Simulation summary

Task: estimate the DFT-HSE06 result for KMgBiBr6 in P312.
Answer: computed smallest direct gap 4.394 eV

Q: What does PBE0 give for CsKSe6At2 in R3?
A: The computed smallest direct gap is 2.886 eV.

Q: What does DFT-HSE06 give for Cd3Hg3Se2Te4 in Cm (-1.2% axial strain in the [010] direction)?
A: The computed smallest direct gap is 0.593 eV.

Task: estimate the DFT-PBEsol result for SrZnC2O6 in R-3.
Answer: computed smallest direct gap 4.709 eV

Q: What does SCAN0 give for KAgZrF6 in P312?
A: The computed smallest direct gap is 6.354 eV.

Q: What does DFT-r2SCAN give for magnesium boron nitride (Mg3BN3) in P4/mmm (-1% axial strain in the [001] direction)?
A: The computed smallest direct gap is 0.740 eV.

Q: What does GW (G0W0@HSE06) give for ferroelectric LiNbO3 in R3c (+2.4% uniaxial strain along [0001], other dimensions held)?
A: The computed smallest direct gap is 5.639 eV.
In experiments on unstrained LiNbO3 (R3c), the smallest direct gap is 3.9 eV (single crystal, 298 K, direct transition).

Task: estimate the DFT-HSE06 result for ZnCd2S3 in P-3m1.
Answer: computed smallest direct gap 1.690 eV

Q: What does DD-r²SCANH give for Sc2ZnSnO6 in R3 (+1% axial strain in the [0001] direction)?
A: The computed smallest direct gap is 5.843 eV.

Q: What does DFT-r2SCAN give for Sc3In3GaN7 in R3m (biaxial ε_∥ = +1%, (0001) plane)?
A: The computed smallest direct gap is 1.393 eV.

Q: What does DFT-PBEsol give for Pb3ZnSTe2Se in Pm?
A: The computed smallest direct gap is 0.477 eV.

Q: What does DD-r²SCANH give for Mg2Ga2S5 in P-3m1?
A: The computed smallest direct gap is 3.132 eV.

Q: What does HSE06+D3(BJ) give for Sn3S3Se2Te in R3?
A: The computed smallest direct gap is 1.449 eV.

Task: estimate the DFT (LDA) result for Cd3Zn2Se2Te3 in R3m.
Answer: computed smallest direct gap 0.164 eV

Task: estimate the LC-ωPBE result for Sc2O2Se in P-3m1 (-3% uniaxial strain along [0001], other dimensions held).
Answer: computed smallest direct gap 7.777 eV, energy relative to the unstrained cell 11.46 meV/atom and uniaxial stress, positive in tension -8.544 GPa

Task: estimate the r²SCAN+D3(BJ)-ATM result for YScCu2O2Te2 in P4mm (fixed YScCu2O2Se2 cell).
Answer: computed smallest direct gap 1.849 eV

Task: estimate the EV93 result for BaBe2As2 in I4/mmm (fixed BaBe2P2 cell) (remark: doubtful: the gap is so narrow that the bands may be crossed or inverted).
Answer: computed smallest direct gap 0.192 eV

Task: estimate the DFT-HSE06 result for hexagonal Ga2S3 in P61.
Answer: computed smallest direct gap 2.962 eV
In the lab, Ga2S3 (Cc) shows a band gap of 2.8 eV.

Q: What does PBE0 give for InGaAl2P4 in Cm ((001)-plane biaxial strain: -4.5%, cell clamped out of plane)?
A: The computed smallest direct gap is 3.039 eV.

Task: estimate the DFT-HSE06 result for KZn2BO3Cl2 in R32 (biaxial ε_∥ = -0.75%, (0001) plane).
Answer: computed smallest direct gap 5.934 eV, energy relative to the unstrained cell 0.789 meV/atom and mean in-plane stress, positive in tension -0.801 GPa

Q: What does DFT-HSE06 give for FrCs3Br4 in Cmmm?
A: The computed smallest direct gap is 5.333 eV.

Task: estimate the CAM-B3LYP result for GaAlN2 in R-3m (P = 3 GPa).
Answer: computed smallest direct gap 7.448 eV

Task: estimate the B3LYP result for Al2BAs3 in I-4m2.
Answer: computed smallest direct gap 2.240 eV

Task: estimate the DFT-HSE06 result for Rb2CuBi in Cmcm.
Answer: computed smallest direct gap 1.216 eV